DFT results

formula & symmetry & case & method & remark & result \\
\hline
Mg29In2Te32 & P-42m & interstitial Ag & r2SCAN+rVV10 & - & relaxation volume Ω$_{rel}$ of an interstitial silver atom 24.9 Å^3; change in total magnetization of the cell upon insertion of one Ag atom 0.73 μB \\
orthorhombic Li$_2$CdSnTe$_4$ & Pmn2$_1$ & Ag$_\text{i}$ center & r2SCAN+rVV10 & with one Li atom pushed out of its site & relaxation volume Ω$_{rel}$ of an interstitial silver atom 17.3 Å^3 \\
Mg2SnSe4 & Cmmm & interstitial Ag & r2SCAN+rVV10 & in a cell of 14 atoms & relaxation volume Ω$_{rel}$ of an interstitial silver atom 10.7 Å^3 \\
HfSeS & F-43m & interstitial Ag & r2SCAN+rVV10 & - & relaxation volume Ω$_{rel}$ of an interstitial silver atom 7.9 Å^3; change in total magnetization of the cell upon insertion of one Ag atom 0.00 μB \\
orthorhombic In$_4$SnSe$_2$S$_6$ & Pmma & Ag$_\text{i}$ center & r2SCAN+rVV10 & - & relaxation volume Ω$_{rel}$ of an interstitial silver atom 17.2 Å^3; change in total magnetization of the cell upon insertion of one Ag atom 0.00 μB \\
tetragonal ordered In$_2$Se$_{2.5}$S$_{0.5}$ & I$\bar{4}$m2 & Ag$_\text{i}$ center & r2SCAN+rVV10 & - & relaxation volume Ω$_{rel}$ of an interstitial silver atom 0.7 Å^3; change in total magnetization of the cell upon insertion of one Ag atom 0.00 μB \\
tetragonal LiTlCd$_2$Se$_4$ & I$\bar{4}$2m & Ag$_\text{i}$ center & r2SCAN+rVV10 & - & relaxation volume Ω$_{rel}$ of an interstitial silver atom 17.3 Å^3; change in total magnetization of the cell upon insertion of one Ag atom 0.00 μB \\
monoclinic TaReO$_6$ & P2$_1$ & Ag$_\text{i}$ center & BEEF-vdW & in a cell of 16 atoms & relaxation volume Ω$_{rel}$ of an interstitial silver atom 5.8 Å^3 \\
In11(CN2)3N9 & P31m & interstitial Ag & r²SCAN & - & relaxation volume Ω$_{rel}$ of an interstitial silver atom 7.0 Å^3; change in total magnetization of the cell upon insertion of one Ag atom 0.00 μB \\
tetragonal Mg$_2$SnTe$_4$ & I$\bar{4}$ & Ag$_\text{i}$ center & r2SCAN+rVV10 & - & relaxation volume Ω$_{rel}$ of an interstitial silver atom 30.3 Å^3; change in total magnetization of the cell upon insertion of one Ag atom 0.00 μB \\
Mg10Cd4SnTe16 & Imm2 & interstitial Ag & r2SCAN+rVV10 & - & relaxation volume Ω$_{rel}$ of an interstitial silver atom 33.0 Å^3; change in total magnetization of the cell upon insertion of one Ag atom 0.66 μB \\
Mg3HgSn2Se8 & C2/m & interstitial Ag & r2SCAN+rVV10 & - & relaxation volume Ω$_{rel}$ of an interstitial silver atom 6.0 Å^3; change in total magnetization of the cell upon insertion of one Ag atom 0.00 μB \\